HSi₂O₃Br (space group #1) was studied in rev-vdW-DF2, for its lowest face, where its E_surf equals 0.09 J m⁻².